Computed values

PET-OMat-S (machine-learned potential) predicts that the (010) surface plane of TiPdSi₂ in Pmc2₁, No. 26 (14.3 Å slab) has a surface energy σ of 1.28 J m-2.